{"compound": "Sn3ZrS8", "system": "two-dimensional structure", "method": "r2SCAN+rVV10", "CBM depth below vacuum [eV]": 5.91}
{"compound": "PbO", "system": "two-dimensional structure, biaxial in-plane strain ε = +1.5%", "method": "DFT-PBEsol", "CBM depth below vacuum [eV]": 2.17}
{"compound": "WSSe", "system": "two-dimensional structure, biaxial in-plane strain ε = +1.6%", "method": "PBE0@PBE", "remark": "doubtful", "CBM depth below vacuum [eV]": 3.64}
{"compound": "H4MgCdO4", "system": "two-dimensional structure", "method": "HSE06@PBE", "CBM depth below vacuum [eV]": 1.35}
{"compound": "AlAs", "system": "two-dimensional structure", "method": "DFT-PBE", "CBM depth below vacuum [eV]": 3.94}
{"compound": "LaGdBr6", "system": "two-dimensional structure", "method": "DFT-PBE", "CBM depth below vacuum [eV]": 5.20}
{"compound": "WS2", "system": "two-dimensional structure", "method": "rev-vdW-DF2", "CBM depth below vacuum [eV]": 3.96}
{"compound": "Hf2S3Se", "system": "two-dimensional structure, in-plane uniaxial ε = +3%, ⊥ shortest lattice translation", "method": "RPBE", "CBM depth below vacuum [eV]": 4.91}
{"compound": "Bi2SnTe4", "system": "two-dimensional structure", "method": "DFT-r2SCAN", "CBM depth below vacuum [eV]": 4.21}
{"compound": "WMoSe4", "system": "sheet", "method": "DFT-HSE06", "CBM depth below vacuum [eV]": 5.32}
{"compound": "In2SbAsSe3Te3", "system": "two-dimensional structure", "method": "DFT-PBEsol", "CBM depth below vacuum [eV]": 4.99}
{"compound": "GeSe", "system": "two-dimensional structure, in-plane uniaxial ε = +1%, ⊥ shortest lattice translation", "method": "DFT (LDA)", "CBM depth below vacuum [eV]": 3.65}